DFT results

formula  symmetry  case  functional  remark  result
YbRh3Ga2  P6/mmm, #191  -  r2SCAN  -  volume 16.9 Å³ per atom
hexagonal dysprosium manganite  P6_3cm, #185  -  PBEsol+DMFT at 600 K with no U on the anions  4f levels left out  photon energy at which an insulator's absorption reaches 5 per μm by DMFT 2.7 eV; absorption coefficient at 633 nm by DMFT 2.8 per μm; reflectance at 633 nm by DMFT 15 %; gap of the paramagnet in DMFT's optics 0.6 eV; solar absorptance of an insulator's 200 nm film by DMFT 49 %
CaSnTe2  P4/nmm, #129  temperature: 300, bands: hse06, carriers: holes, doping: 19  r2SCAN's bands fitted to HSE06's (with spin-orbit coupling)  -  band gap of the bands used, in HSE06 with spin-orbit coupling 0.73 eV
CaY3Te4  Pm-3m  -  r2SCAN+rVV10  -  volume 29.4 Å³ per atom
ZnSi2As2  I41/amd  -  HSE06  -  least vertical distance from the electrons' band to the next, near its edge, in HSE06, up to 5 eV 0.21 eV; limited density-of-states mass of the electrons in HSE06 0.12 mₑ
BiNi2Au5O12  Cm  -  r2SCAN+U  -  volume 17.4 Å³ per atom
double perovskite Cs2NaBiF6  -  -  r2SCAN  -  density 5.29 g/cm³; energy above competing phases -18 meV/atom; cohesive energy 3.86 eV/atom
InSn4  P6/mmm, #191  (21-30) surface  r2SCAN  -  work function 4.13 eV